DFT results

orthorhombic B1 Rh2 [Pnnm, #58] by optB88-vdW -> density of states within about 0.2 eV of the Fermi level 0.956 states/eV per atom
tetragonal Ru3 Ta4 W1 [I4/mmm, #139] by WC -> density of states within about 0.2 eV of the Fermi level 0.833 states/eV per atom
tetragonal Al2 La1 Sb1 [P4/mmm, #123] by r²SCAN+SOC -> density of states within about 0.2 eV of the Fermi level 0.458 states/eV per atom
trigonal N4 Ti3 W1 [P3m1, #156] by optB88-vdW -> density of states within about 0.2 eV of the Fermi level 0.659 states/eV per atom
tetragonal In1 Pt2 Sr1 Zn1 [I-4m2, #119] by r²SCAN+SOC -> density of states within about 0.2 eV of the Fermi level 0.405 states/eV per atom
orthorhombic Ag1 Au4 Sn3 [Pmm2, #25], uniaxial [001] strain of +2%, laterally clamped by TM -> density of states within about 0.2 eV of the Fermi level 0.401 states/eV per atom
NiAs-type niobium(II) sulfide [P6_3/mmc, #194], -2% [1-100] uniaxial strain by PBEsol -> density of states within about 0.2 eV of the Fermi level 0.640 states/eV per atom, mean Fermi velocity 5.298 10⁵ m/s, energy relative to the unstrained cell 3.256 meV/atom, uniaxial stress, positive in tension -3.667 GPa
hexagonal titanium(IV) selenide [P6_3mc, #186], +0.8% biaxial strain parallel to (0001) by HSE06+D3(BJ) -> density of states within about 0.2 eV of the Fermi level 0.174 states/eV per atom, energy relative to the unstrained cell 0.944 meV/atom, mean in-plane stress, positive in tension 1.005 GPa
GaSnSb [P-3m1] by WC -> density of states within about 0.2 eV of the Fermi level 0.055 states/eV per atom
tetragonal Lu1 Mn2 Si2 [I4/mmm, #139] by HSE06 -> density of states within about 0.2 eV of the Fermi level 0.227 states/eV per atom, spin polarisation near the Fermi level -25.96 %, largest spin moment on one atom 3.915 μB
eta-AuSn4 [Ccce, #68], +1.6% [100] uniaxial strain by r²SCAN+SOC -> density of states within about 0.2 eV of the Fermi level 0.417 states/eV per atom, uniaxial stress, positive in tension 0.834 GPa
Mg4RhPd2Au [R-3m], +1% uniaxial strain along [0001] by HSE06 -> density of states within about 0.2 eV of the Fermi level 0.369 states/eV per atom, energy relative to the unstrained cell 0.798 meV/atom, uniaxial stress, positive in tension 1.609 GPa